Computed values

We ran r²SCAN on LiCo5S8 in F-43m, no. 216 (at 600 kelvin) and found that its third-order force as a percentage of the second-order force for classical thermal displacements is 23, its percentage contribution of four-phonon processes to the scattering of heat-carrying phonons is 8 and its percentage contribution of tunneling to thermal conductivity is 3.

When ZnAl2Se2S2 in C2 (at 600 K) is calculated with r²SCAN, the third-order force as a percentage of the second-order force for classical thermal displacements is 24, the percentage contribution of four-phonon processes to the scattering of heat-carrying phonons is 12 and the percentage contribution of tunneling to thermal conductivity is 2.

We ran r²SCAN+rVV10 on AgAlSiTe4 in I-4 (at 600 K) and found that its third-order force as a percentage of the second-order force for classical thermal displacements is 27, its percentage contribution of four-phonon processes to the scattering of heat-carrying phonons is 19 and its percentage contribution of tunneling to thermal conductivity is 7.

When Lu2O3 in Ia-3, no. 206 (at 600 kelvin) is calculated with r²SCAN, the third-order force as a percentage of the second-order force for classical thermal displacements is 20, the percentage contribution of four-phonon processes to the scattering of heat-carrying phonons is 5 and the percentage contribution of tunneling to thermal conductivity is 16.